r²SCAN+rVV10 gives a surface O atom (bonded to 2 Zr, and to Al of the adsorbate; 0.2 Å below the adsorbate-free surface's top heavy atom) beside the adsorbed product of the step O-H* + AlMe2(OiPr) → O-AlMe(OiPr)* + CH4 on hydroxyl-covered monoclinic ZrO2(001) with a bridging OH density of 7.5 × 10¹⁴ cm⁻² (coverage 0.93 per nm²) (remark: the product may have lower forms) a distance from O to its nearest bonded Zr neighbour of 2.06 angstrom, an O-Zr bond length (max) of 2.15 angstrom and an O(surface)-Al(adsorbate) bond distance of 1.84 angstrom.